Simulation summary

According to r²SCAN-D4//ωB97X-D3(BJ), gaseous WI⁻ (quintet, anion of: tungsten monoiodide) (remark: a ground state's spin is unsure) has an electronic energy difference E(septet) − E(quintet) of -0.22 eV.